First-principles data

- ScRhTe (space group F-43m): HSE06 calculated band gap 1.07 eV
- SnGeSi6 (space group Pmm2), +3% shear strain between [010] and [001]: PBE0 calculated band gap 1.39 eV